Calculated properties

LiZnSi (P-6m2) / r2SCAN+rVV10, from the Fermi surface / mean plasma frequency 4.14 eV
Na3AuO (sodium gold oxide) (Pm-3m, cubic) / DFT-r2SCAN / V/N 19 Å3/atom
cubic rubidium magnesium fluoride / G0W0 with spin-orbit coupling / calculated energy gap 12.3 eV
intermetallic ScNiGa5 (P4/mmm, tetragonal) / DFT-r2SCAN / formation energy from the elements -0.5 eV atom⁻¹
Cs2NaSbCl6 (R3m, rhombohedral) / r2SCAN+rVV10 / density 2.34 g cm⁻³ / E_compound − E_competing phases 193 meV per atom / E_coh 3.01 eV atom⁻¹
SnGeTeI2 (P3m1, trigonal) / r2SCAN, of the electrons alone, at long wavelengths / birefringence Δn 1.066 / refraction index 3.508
K2NiP2 (Cmcm) / DFT-r2SCAN / optical dielectric constant 7.41
two-layer pseudowollastonite (calcium metasilicate) / DFT-r2SCAN / density 2.92 g cm⁻³ / E_compound − E_competing phases 17 meV per atom / E_coh 6.31 eV atom⁻¹; vs experiment: density 2.905 g/cm³ (α, pseudowollastonite)